First-principles data

ordered GeAs0.5P0.5 (Amm2, no. 38) by DFT-r2SCAN → lattice constant a 15.28 Å, lattice constant b 5.126 Å, lattice constant c 5.868 Å, density 5.447 g/cm³, mean distance to the nearest neighbour 2.440 Å